{"formula": "A15 GaMo₃", "sg": "Pm3̄n, No. 223", "case": "(110) surface plane, terminated by a half layer of Ga, with Mo beneath", "xc": "r2SCAN meta-GGA", "direction-averaged surface stress (tensile positive) [N/m]": 3.5}
{"formula": "As₃BiS₆", "sg": "P2₁/m, No. 11", "case": "(001) surface plane, S-terminated, with As, S and As beneath, from the bulk band edges", "xc": "r2SCAN+rVV10", "VBM depth below vacuum [eV]": 5.5}